Simulation summary

crystal & case & method & remark & result \\
\hline
unsupported (001) nanosheet comprising 6 cationic layers of orthorhombic Pca21-ZrO2 & polar axis c, with 1 × (Cl⁻ added on the positive face and H⁺ added on the negative face) per 27 Å² cell & one-shot HSE06 on r²SCAN+rVV10 orbitals and geometries & not checked against measurements; sensitive to the arrangement of H; the k-mesh can miss a band edge & ionization energy I at the face with positive polarization charge 7.55 eV; ionization potential of the negatively polarized surface 7.24 eV; Eea (positively polarised face) 3.02 eV; electron affinity of the negative polar surface 2.70 eV; calculated bandgap energy (counting any surface states) 4.53 eV \\
free-standing (001) slab of monoclinic (P21/c) Hf0.5Zr0.5O2 with 4 cation layers & Hf and Zr in alternate planes, bare & one-shot HSE06 on r²SCAN+rVV10 orbitals and geometries & not checked against measurements; the k-mesh can miss a band edge & higher of the two faces' vacuum levels minus the valence band edge energy 8.12 eV; ionization energy (IE) on the side with the lower vacuum energy 8.07 eV; depth of the conduction band minimum below the higher of the two surface vacuum levels 2.92 eV; lower-vacuum-level-side electron affinity 2.88 eV; calculated bandgap energy (counting any surface states) 5.20 eV \\
unsupported (111) nanosheet comprising 2 cationic layers of orthorhombic Pca21-HfO2 & polar axis c, with 1 × (F⁻ added on the positive face and O replaced by F on the negative face) per 45 Å² cell & one-shot HSE06 on r²SCAN+rVV10 orbitals and geometries & not checked against measurements; the k-mesh can miss a band edge & ionization energy I at the face with positive polarization charge 8.41 eV; ionization potential of the negatively polarized surface 7.78 eV; Eea (positively polarised face) 2.60 eV; electron affinity of the negative polar surface 1.97 eV; calculated bandgap energy (counting any surface states) 5.82 eV \\